Calculated properties

When Cu3ZnNi4V16O48 (space group C2) is calculated with hybrid DFT (HSE06), the volumetric mass density is 3.61 g/cm3 and the formation energy with respect to competing phases is 6 meV atom⁻¹. We ran r2SCAN+rVV10 on LiDyW2O8 (space group P2/c) (remark: 4f moments left out) and found that its magnetization M is 0.0 μ_B/atom. When Ba3Bi2MgO9 (space group P63/mmc) is calculated with r2SCAN+rVV10, the heat of formation is -2.2 eV atom⁻¹. When L12 TiCo3 is calculated with DFT (r2SCAN), the heat of formation is -0.2 eV atom⁻¹. When the (101) surface of Bi4As3Te (space group Pm) is calculated with r2SCAN+rVV10, the E_surf is 0.4 J m⁻². We ran DFT (r2SCAN) on the Sc3Te (041) surface (space group Cmcm, no. 63) and found that its E_surf is 1.0 J m⁻². When the (010) surface of La3Ni3Si7 (space group Amm2) (no spin) is calculated with DFT (r2SCAN), the E_surf is 1.3 J m⁻². We ran hybrid DFT (HSE06) on Sr6PbO8 (space group Fm-3m, no. 225) and found that its calculated bandgap is 3.0 eV. We ran hybrid DFT (HSE06) on CaAl2O4 (space group P2_1/m, no. 11) and found that its bulk modulus calculated with the HSE06 hybrid functional is 168 GPa, its shear modulus calculated with the HSE06 hybrid functional is 99 GPa and its HSE06 Young's modulus is 248 GPa. When the Sr2ZnTeO6 (31-1) surface (space group C2/m, no. 12) is calculated with DFT (r2SCAN), the E_surf is 1.1 J m⁻². When Mo4Cr (space group I4/m, no. 87) is calculated with DFT (r2SCAN), the volumetric mass density is 9.64 g/cm3, the formation energy with respect to competing phases is 97 meV atom⁻¹, the cohesive energy is 5.10 eV atom⁻¹ and the N(EF) is 0.40 per eV per atom. When Nb3Al2C (space group P4_132, no. 213) is calculated with DFT (r2SCAN), the mean atomic volume is 15 Å³ per atom. When InGaS3 (space group Cmc2_1, no. 36) is calculated with optB86b-vdW, the mean atomic volume is 23 Å³ per atom. We ran r2SCAN+rVV10 on Mg5Se4S (space group Immm, no. 71) and found that its bulk modulus K is 70 GPa. When Sr3Ga2O6 (space group P1) is calculated with hybrid DFT (HSE06), the calculated minimum direct band gap is 4.52 eV. When Nb18CrGa11 (space group C2, no. 5) is calculated with DFT (r2SCAN), the modulus of rigidity is 102 GPa and the modulus of elasticity is 255 GPa. When the ScCoSi (001) surface (space group P4/nmm, no. 129) is calculated with DFT (r2SCAN), the E_surf is 1.0 J m⁻². When ZnBe2S3 (space group Fdd2, no. 43) is calculated with r2SCAN+rVV10, the hydrogenic donor binding energy is 105.1 meV, the effective Bohr radius of a hydrogenic donor is 8.9 Å and the static relative permittivity εr screening a point charge is 7.7. We ran DFT (r2SCAN) on the (0001) surface of MnNb4S8 (space group P63/mmc) and found that its E_surf is 0.5 J m⁻². We ran HSE06+D3 on Pb2TeO5 (space group C2/c, no. 15) and found that its magnetization M is 0.0 μ_B/atom. We ran hybrid DFT (HSE06) on CdSiN2 (space group Pna2_1, no. 33) and found that its calculated minimum direct band gap is 3.34 eV. We ran r2SCAN+rVV10 on InSbSe (space group C2/m) and found that its ionisation energy of a free-standing layer is 5.173 eV, its vacuum level difference across the freestanding monolayer is 0.00 eV, its calculated Eg(monolayer) − Eg(bulk) is 0.00 eV, its total magnetic moment per area of an isolated single layer is 0 μB per nm² and its area-normalized exfoliation energy is 18.7 meV/Å^2. When Nb3SiTe6 (space group Pnma, no. 62) is calculated with r2SCAN+rVV10, the elongation of the equilibrium crystal shape is 1.02, the flatness of the equilibrium crystal shape is 4.3, the Wulff area ratio A_{hkl}/A_total for the dominant form is 61 %, the weighted surface energy γ̄ (Wulff shape) is 0.42 J m⁻², the 5 nm particle formation energy is -0.442 eV atom⁻¹ and the sphericity of the equilibrium crystal shape is 0.67. When the Ag2InBSe4 (110) surface (space group I-4, no. 82) is calculated with DFT (r2SCAN), the E_surf is 0.3 J m⁻². When the (010) surface of Rh16NbW7O48 (space group Fmmm) is calculated with DFT (r2SCAN), the E_surf is 1.3 J m⁻². We ran the study of a defect (r2SCAN, against HSE06's band edges, with one trapped carrier's self-interaction removed) on Ti-site Al in Pb3ZrTi2O9 (space group Pmm2, no. 25) and found that its defect formation energy at mid-gap under the most favorable growth conditions is 0.01 eV. We ran DFT (r2SCAN) on La2NiSnO6 (space group P2_1/c, no. 14) and found that its heat of formation is -2.7 eV atom⁻¹. When the neutral Se vacancy in In5As3Se3 (space group Pmm2, no. 25) (Se-rich conditions) is calculated with r2SCAN+rVV10, the ΔEf is 1.5 eV. We ran r2SCAN+rVV10 on CuGeAsS (space group Pca2_1, no. 29) and found that its heat of formation is -0.2 eV atom⁻¹. We ran DFT (r2SCAN) on In6S7 (space group P2_1/m, no. 11) and found that its heat of formation is -0.7 eV atom⁻¹. We ran DD-r2SCANH with spin-orbit coupling on MgCd2ZnS4 (space group I-42m) and found that its offset of the lowest direct gap above the band gap computed with DD-r²SCANH is 0.00 eV. When CaTe3O8 (space group C2/c) is calculated with hybrid DFT (HSE06), the calculated bandgap is 3.7 eV.